## the gas-phase reaction Ti(nPr)(OMe)3 → Ti(OMe)3 + nPr
a collision-limit estimate on CCSD(T)//PBE0-D3(BJ) results
remark: not checked against measurements
log10 of an upper bound on the high-pressure rate constant in s⁻¹ at 200 °C: -5.3
log10 of an upper bound on the high-pressure rate constant in s⁻¹ at 300 °C: -0.8
log10 of an upper bound on the high-pressure rate constant in s⁻¹ at 400 °C: 2.4

## gas-phase reaction AlMeCl2 → AlMeCl + Cl
a collision-limit estimate on ωB97M-V//PBE0-D3(BJ) results
remark: not checked against measurements
log10 of an upper bound on the high-pressure rate constant in s⁻¹ at 200 °C: -39.0
log10 of an upper bound on the high-pressure rate constant in s⁻¹ at 300 °C: -29.3
log10 of an upper bound on the high-pressure rate constant in s⁻¹ at 400 °C: -22.5

## the gas-phase reaction Si(NMe2)3(OAc) → Si(NMe2)3 + OAc
a collision-limit estimate on CCSD(T)//PBE0-D3(BJ) results
remark: not checked against measurements; the program warned about an electronic state
log10 of an upper bound on the high-pressure rate constant in s⁻¹ at 200 °C: -37.7
log10 of an upper bound on the high-pressure rate constant in s⁻¹ at 300 °C: -27.6
log10 of an upper bound on the high-pressure rate constant in s⁻¹ at 400 °C: -20.5

## the gas-phase reaction YCl2(OMe) → YCl2 + OMe
a collision-limit estimate on ωB97M-V//PBE0-D3(BJ) results
remark: not checked against measurements
log10 of an upper bound on the high-pressure rate constant in s⁻¹ at 200 °C: -36.1
log10 of an upper bound on the high-pressure rate constant in s⁻¹ at 300 °C: -26.6
log10 of an upper bound on the high-pressure rate constant in s⁻¹ at 400 °C: -20.0

## gas-phase reaction Ru(CO)4(PH3) → Ru(CO)4 + PH3
a collision-limit estimate on CCSD(T)//PBE0-D3(BJ) results
remark: not checked against measurements
log10 of an upper bound on the high-pressure rate constant in s⁻¹ at 200 °C: 4.8
log10 of an upper bound on the high-pressure rate constant in s⁻¹ at 300 °C: 7.1
log10 of an upper bound on the high-pressure rate constant in s⁻¹ at 400 °C: 8.7

## gas-phase reaction Rh(iPr-amd)(CO)2 → Rh(iPr-amd)(CO) + CO, iPr-amd: N,N'-diisopropylacetamidinato
a collision-limit estimate on r2SCAN-D4//PBE0-D3(BJ) results
remark: not checked against measurements
log10 of an upper bound on the high-pressure rate constant in s⁻¹ at 400 °C: -0.6

## the gas-phase reaction [Ga(CF3)3]2 → 2 Ga(CF3)3
a collision-limit estimate on ωB97M(2)//PBE0-D3(BJ) results
remark: not checked against measurements
log10 of an upper bound on the high-pressure rate constant in s⁻¹ at 200 °C: 9.4
log10 of an upper bound on the high-pressure rate constant in s⁻¹ at 300 °C: 11.1
log10 of an upper bound on the high-pressure rate constant in s⁻¹ at 400 °C: 12.4

## gas-phase reaction Ag(hfac)(CNMe) → Ag(hfac) + CNMe, CNMe: methyl isocyanide, hfac: hexafluoroacetylacetonato
a collision-limit estimate on r2SCAN-D4//PBE0-D3(BJ) results
remark: not checked against measurements
log10 of an upper bound on the high-pressure rate constant in s⁻¹ at 200 °C: -1.4
log10 of an upper bound on the high-pressure rate constant in s⁻¹ at 300 °C: 1.9

## gas-phase reaction Hf(nPr)(OMe)3 → Hf(OMe)3 + nPr
a collision-limit estimate on r2SCAN-D4//PBE0-D3(BJ) results
remark: not checked against measurements
log10 of an upper bound on the high-pressure rate constant in s⁻¹ at 200 °C: -10.1
log10 of an upper bound on the high-pressure rate constant in s⁻¹ at 300 °C: -4.8
log10 of an upper bound on the high-pressure rate constant in s⁻¹ at 400 °C: -1.0